Simulation summary

Ba2CuFe2F14 [C2/c] / r²SCAN+U / total magnetic moment per atom 0.37 μB per atom
Hf₃NbZn₄ [P4/mmm] / DFT (r2SCAN) / total magnetic moment per atom 0.00 μB per atom
LaMnRhGe₂ [I4̄m2] / DFT (r2SCAN) / total magnetic moment per atom 0.00 μB per atom
CsCrSe₃ [P1̄] / r²SCAN+rVV10 / total magnetic moment per atom 0.00 μB per atom